SiH3N(CH3)2_ad on the Si termination of tetragonal MoSi2(112) already bearing Cl adatoms at an areal density of 8.1 nm⁻², 1.24 nm² cell by r2SCAN+rVV10//rev-vdW-DF2 (remark: the same calculation in rev-vdW-DF2 missed its lab check on clean surfaces; the surface itself rearranges; the layer has a lower arrangement that the search missed; may include a further rebuilding of the surface; it binds differently on the clean surface) -> ΔE_ads relative to the clean surface (positive = weaker adsorption) 0.85 eV
a-InZnO (In:Zn = 1:5), 12 O atoms (those within 4 Å of the defect) at an O vacancy (charge +2; the missing O was bonded to 4 Zn; nearest metals Zn at 1.7 Å, Zn at 2.4 Å, Zn at 2.7 Å, Zn at 2.9 Å and In at 3.1 Å) by DFT (r2SCAN) (remark: not checked against measurements; a learned potential made the glass; includes a lasting rearrangement of the glass; without the cell's charged background, about 0.2 eV higher per unit of positive charge) -> mean initial-state ΔEB(O 1s) relative to the same atoms with no defect 0.14 eV
Si3Ge (P-4m2) with Tl on 4.17% of the Si sites (1.5×10²¹ cm⁻³), ordered alloy, periodic array of neutral dopants, site beside 2 Si and 2 Ge, at the undoped r2SCAN lattice, site symmetry mm2, no spin-orbit coupling by HSE06 on r2SCAN geometries (remark: this method missed its lab check; another form is close in energy, and other methods may prefer it) -> calculated band gap change of the undoped host at the same hole concentration in a jellium background -0.002 eV, optical mass of the pristine host at the same hole density with compensating jellium 0.374 m0, unscreened plasma energy of the undoped host at the same hole concentration with a jellium background 2.36 eV
interstitial O near the interface of orthorhombic Hf0.5Zr0.5O2(100) on amorphous SiO2, 3.0 Å into the orthorhombic Hf0.5Zr0.5O2 from interface 2, bonded to 1 Hf + 2 Zr at charge +1, bonded to 1 Hf + 2 Zr at charge -2 by DFT (r2SCAN) (remark: one site in one model; includes a wider rearrangement of the stack; the defect moves or rebonds away from this site; its depth differs with its charge; the same calculation in HSE06 missed its lab check) -> ε(+1/0) above the valence band of orthorhombic-phase Hf0.5Zr0.5O2 0.74 eV
perovskite SrHfO3 with 1 C for Hf in 8 formula units, stress-free, space group P1, pseudocubic axes a ≤ b ≤ c by DFT (LDA) (remark: the same calculation in r2SCAN+rVV10 missed its lab check) -> soft TO mode frequency for E ∥ a 251 cm⁻¹, soft-mode frequency along the b axis 228 cm⁻¹, wavenumber of the soft transverse optical phonon polarised along c 246 cm⁻¹, soft-mode fraction of the ionic dielectric constant along a 0.10, ratio of the soft-mode dielectric strength to the ionic permittivity along b 0.13, soft-mode fraction of the ionic dielectric constant along c 0.07
aqueous cleavage of the Zn-O bond of Zn(OH)(H2O)2-OSn(OH)3 (a cluster model of an oxide of In, Ga, Zn or Sn, such as IGZO or ITO) by water, 3 further explicit waters, in pure water, hydrolysis by r2SCAN-D4/SMD//B3LYP-D4 (remark: this method missed its lab check; the metal has fewer neighbors than in many solids, so may react far more easily than its film; the metal may hold too few waters; ωB97M-V's barriers on metals are below measured ones; forms with a further bridge, which can be much lower, were left out) -> Gibbs energy of activation at 25 °C taken as the largest increase from the reactants or any preceding minimum 33.8 kJ mol⁻¹, log10 of the reaction rate per bond in 1/s from the Eyring equation for pure water at 25 °C 6.9
SiO2(101) (α-cristobalite, single SiOH: 4.9 nm⁻²), V atom (in Cl2H2NV; bonded to N and 2 Cl, and to O of the surface) of the adsorbed product of the step O-VCl3* + NH3 → O-VCl2(NH2)* + HCl (earlier: VCl4 binds at O-H and loses Cl as HCl), coverage 0.61 per nm² by r2SCAN+rVV10 (remark: the product may have lower forms) -> r(V-N) 1.79 angstrom, length of the shortest vanadium–chlorine bond 2.16 angstrom, longest V–Cl bond length 2.22 angstrom, length of the V-O bond to the substrate 1.76 angstrom, height above the topmost non-hydrogen atom of the adsorbate-free surface 1.3 angstrom
NV2 in P-31m, Mn diffusion via vacancies, on V's site, paired with a vacancy of V by PBEsol on r2SCAN geometries -> transition-state manganese magnetic moment 0 μ_B
zincblende InP in F-43m, In-on-P antisite, charge 0, spin 1, about C3v symmetry, nucleus: In with 3 P at 2.53 to 2.56 Å and 1 In at 2.79 Å, 2.79 Å from the atom with the most spin, mean of 3 alike by hybrid DFT (HSE06) (remark: the isotropic part lacks core polarization) -> A(¹¹⁵In) principal value (smallest in magnitude) 243 MHz, intermediate-magnitude principal value of the ¹¹⁵In hyperfine tensor 245 MHz, ¹¹⁵In hyperfine A-tensor eigenvalue with the largest absolute value 388 MHz
3C-SiC in F-43m, Zr on C's site, neutral, Zr relaxed off the site, like an interstitial beside a vacancy by HSE06 (partly with r2SCAN force constants) + T-matrix (remark: not checked against measurements; from a small supercell, whose images affect the defect strongly) -> lowest phonon scattering resonance frequency (sharp or broad) from phase-shift analysis 3.3 THz
monoclinic HfO2, Sn–C defect pair (Sn_Hf–C_O), on the O site with 4 Hf neighbours at a mean 2.20 Å, net spin 2 μB at charge 0 and 1 μB at charge -1, in a metastable form at charge 0 by DFT (r2SCAN) (remark: one charge is never the lowest (negative U); the host also self-traps holes; such energies were too low in their lab check) -> vertical optical emission energy, defect to valence band, charge -1 before capture 0.96 eV, optical ionization energy (vertical) for hole detrapping from charge 0 2.81 eV
short-circuited W(110)/HfO2(001)/W(110) capacitor with a polar Pca2_1 film, 8 cation planes thick, bcc W strained to fit the film, abrupt single-domain model, polarization counted from cubic fluorite, with 1 O removed for each outermost cation at its top interface, polarized toward the top interface, at the interface that the polarization points toward by r2SCAN+rVV10 (remark: not checked against measurements; the film reconstructed here) -> film–electrode spacing, measured from the outermost cations to the first electrode plane 2.40 angstrom, corrugation of the electrode plane nearest the film 0.30 angstrom, areal charge density σ of the nearer electrode half from Bader analysis -5.11 e/nm²
solid Pd(C9H5F5NO)2 (C9H5F5NO has SMILES [O-]C(=Cc1ccccn1)C(F)(F)C(F)(F)F), molecular crystal, space group P21/c, 2 formula units per primitive cell by PBE0-D4//rev-vdW-DF2 (remark: the same calculation in rev-vdW-DF2 missed its lab check on differences between like compounds; melting and decomposition are ignored; this method overstates metal-organics' vapor pressures, on average over tenfold) -> base-10 logarithm of the vapor pressure in Pa at 25 °C -6.3, base-10 logarithm of the vapor pressure in Pa at 150 °C 1.1, base-10 logarithm of the vapor pressure in Pa at 200 °C 3.0, base-10 logarithm of the vapor pressure in Pa at 250 °C 4.4, temperature giving 1 Torr saturation vapor pressure over the solid 449 K
β-Si3N4(0001) with 6.0 NH2 and 6.0 NH per nm², band of the umbrella of CH3 bonded to O (2 modes per cell) at the reacting site after the step N-H* + SiPh(OMe)3 → N-SiPh(OMe)2* + MeOH, 1.5 nm² cell by rev-vdW-DF2 (remark: not checked against measurements; the product may have lower forms) -> IIR per cell (E ⊥ surface) 1.3 km/mol
anatase TiO2 (I41/amd) with Sb on 6.25% of the Ti sites (1.8×10²¹ cm⁻³), periodic array of neutral dopants, at the undoped r2SCAN lattice, no spin-orbit coupling by DFT (r2SCAN) (remark: the same calculation in HSE06 missed its lab check; the Fermi level is uncertain) -> Fermi energy measured from the top of the valence band 3.208 eV
free-standing ZrO2 slab (parent phase: tetragonal P42/nmc, orientation: (101), cation layers: 6), indexed on a 3.6 × 3.6 × 5.2 Å cell, 1×2 cell, bare, doped with 1 Si for Zr per 91 Å² cell, dopants in the second cation layer by one-shot HSE06 on r2SCAN+rVV10 orbitals and geometries (remark: not checked against measurements; the k-mesh can miss a band edge) -> IE (dopant-side face) 7.92 eV, energy from the valence band maximum to the vacuum level at the far face 7.84 eV, χ (dopant-side surface) 2.43 eV, EEA at the face opposite the dopant side 2.35 eV, calculated Eg (counting any surface states) 5.49 eV